Formula	Method	Length of the breaking C-O bond in the transition state [Å]	Modulus of the imaginary harmonic frequency of the transition structure on a rigid slab [cm-1]	net Bader charge of the adsorbate at the transition state [e]	Change in forward activation energy on including zero-point energy [eV]
O atom transfer from adsorbed HCHO to the Al-terminated Ni2Al3(10-11) surface, leaving CH2*	rev-vdW-DF2	2.12	353	-2.14	-0.09